| Formula | System | Method | Remark | Result |
|---|---|---|---|---|
| SiO₂ (amorphous, dried, strained and exposed Si, free OH: 1.4/nm²) | Cl atom (bonded to Hf, and to Si of the surface; Cl-Hf 2.65 Å, Cl-surface Si 2.21 Å) of intact adsorbed HfCp2Cl2, coverage 0.69 per nm² | PBEsol ΔSCF on r2SCAN+rVV10 geometries | not checked against measurements; one small patch, and a learned potential made the glass; the surface is metastable, as it has a lower form | core-level Cl 2p3/2 binding-energy shift (relative to Cl bonded to Hf in gaseous HfCp2Cl2) 1.70 eV |
| bare Si0.5Ge0.5(100), with buckled dimers (p(2×2)) | Cl atom (bonded to Ge of the surface) of reacted ClF3 (split into Cl (on Ge) and 3 × F (on Si)), coverage 0.82 per nm² | HSE06 ΔSCF on r2SCAN+rVV10 geometries | not checked against measurements; one random arrangement of the alloy; other products may be lower | core-level Cl 2p3/2 binding-energy shift (relative to Cl bonded to 3 F in gaseous ClF3) -9.93 eV |
| a-HfO₂ (6.7 F/nm²) | Cl atom (in Cl5Si2; bonded to Si, and to Hf of the surface) of reacted Si2Cl6 (split into Cl5FSi2 (with F from the slab, on Hf) and Cl (on Hf)), coverage 0.84 per nm² | HSE06 ΔSCF on r2SCAN+rVV10 geometries | not checked against measurements; one small patch, and a learned potential made the glass; the surface is metastable, as it has a lower form; other products may be lower | core-level Cl 2p3/2 binding-energy shift (relative to Cl bonded to Si in gaseous Si2Cl6) 0.07 eV |